DFT results

B2 AlRh in Pm-3m, r2SCAN-relaxed structure by r2SCAN + Boltzmann transport with a constant mean free path (remark: this method missed its lab check; the mean Hall coefficient's sign depends on the scattering that is assumed) => ordinary Hall coefficient for ωcτ ≪ 1 at 295 K (RH < 0 for electrons) -2.04 ×10⁻¹⁰ m³/C
dissociation of Al(N(CH3)2)Cl* into Al(N(CH3)2)* and Cl* on Al/Sc-terminated Al3Sc(111) by rev-vdW-DF2 (remark: this method missed its lab check) => forward activation barrier from the adsorbed reactant 0.47 eV